Computed values

DFT (LDA) run on Ag₃GaTe₄ (space group I4̄2m) finished: DOS within ~0.4 eV of EF = 0.576 states/eV per atom
r²SCAN+D3(BJ)-ATM run on Cu₇Zn (space group Fm3̄m), neutral Cu vacancy (VCu) (next to 12 Cu), supercell of 32 atoms finished: DOS within ~0.4 eV of EF = 0.293 states/eV per atom
r²SCAN+SOC run on NbRuCu (space group I4mm), Ta replacing Nb (TaNb), 1 of 9 replaced finished: DOS within ~0.4 eV of EF = 0.613 states/eV per atom
AM05 run on Zr₂S₃ (space group C2/m) finished: DOS within ~0.4 eV of EF = 0.422 states/eV per atom
DFT (PBEsol) run on Sc₂FeRh₅B₂ (space group P4/mbm) finished: DOS within ~0.4 eV of EF = 0.474 states/eV per atom, spin polarization P close to the Fermi level = -18.47 %, largest on-site spin moment = 3.192 Bohr magnetons
HISS run on 1T-NbS2 (space group P-3m1), N substituting for S, 1 in 18 finished: DOS within ~0.4 eV of EF = 0.234 states/eV per atom
DFT (r2SCAN) run on IrNiCu₂Al₄ (space group Cmm2), Co replacing Ir (CoIr), 1 of 4 replaced finished: DOS within ~0.4 eV of EF = 0.279 states/eV per atom
optB88-vdW+U run on GdPd₂Ga₃ (space group P6/mmm) finished: DOS within ~0.4 eV of EF = 0.384 states/eV per atom, spin polarization P close to the Fermi level = -4.28 %, largest on-site spin moment = 6.909 Bohr magnetons
r²SCAN+rVV10 run on CoPtPdCu (space group P4mm), Ni replacing Co (NiCo), 1 of 8 replaced finished: DOS within ~0.4 eV of EF = 0.691 states/eV per atom, spin polarization P close to the Fermi level = -52.55 %, largest on-site spin moment = 2.295 Bohr magnetons
DFT (r2SCAN) run on NaBaNb₂O₆ (space group P4/mmm) finished: DOS within ~0.4 eV of EF = 0.178 states/eV per atom
AM05 run on LaPd₄Ag₂ (space group I4/mmm), neutral La vacancy (VLa), supercell of 28 atoms (remark: doubtful: the average over energy may be far from the value at the Fermi level itself, and can even change the other way) finished: DOS within ~0.4 eV of EF = 0.549 states/eV per atom
BEEF-vdW run on Hf2TiTe6 (space group P-3m1), I substituting for Te (site 1 of 3), 1 in 24 finished: DOS within ~0.4 eV of EF = 0.414 states/eV per atom